DFT results

Task: estimate the optB86b-vdW+SOC result for the (100) surface plane of Ni4Pd3Pt (No. 139) (3.8 Å thin film).
Answer: work function 5.29 eV

Q: What does DFT-r2SCAN give for the neutral selenium self-interstitial (Se_i) in Ni5PdSe8 (No. 119) (relative to the pure elements, supercell of 28 atoms)?
A: The formation enthalpy is 2.20 eV.